| crystal | symmetry | case | functional | calculated VBM–CBM gap [eV] |
|---|---|---|---|---|
| SnGe4SSe4 | C2/m | - | PBEsol | 0.00 |
| MgIn2Te4 | I-4 | - | HSE06 | 1.89 |
| ZrPtS4 | - | sheet, +1.6% uniaxial strain along a shortest lattice vector | HSE06 | 1.61 |
| RbKMg2F6 | P4/mmm | - | PBEsol | 7.11 |